First-principles data

DFT-PBEsol gives ordered Ba0.5Sr0.5Hf0.5Ti0.5O3 [Pmmm] a total energy with respect to the P42/mmc-ordered phase of -1.886 meV/atom.